Simulation summary

With r²SCAN on HSE06 geometries, we obtain for the Al–Mg complex (Al_Ga–Mg_Ga) in β-Ga2O3 (charge +1, spin 1, on the Ga site with 6 O at a mean 2.00 Å and the Ga site with 6 O at a mean 2.00 Å, about C1 symmetry, nucleus: Ga with 4 O at 1.80 to 1.93 Å, 3.63 Å from the atom with the most spin) a ⁶⁹Ga quadrupolar coupling constant CQ of 29.8 MHz and a Voronoi spin population of the atom of -0.006 electrons.
Calculations on the Fe–Zn complex (Fe_Ga–Zn_Ga) in wurtzite GaN [P63mc, No. 186] (charge 0, spin 2, about C1 symmetry, nucleus: Ga with 4 N at 1.94 to 1.97 Å, 3.2 Å from the atom with the most spin) with DD-PBE0 on HSE06 geometries yield a ⁶⁹Ga quadrupolar coupling constant CQ of 12.3 MHz and a Voronoi spin population of the atom of 0.015 electrons.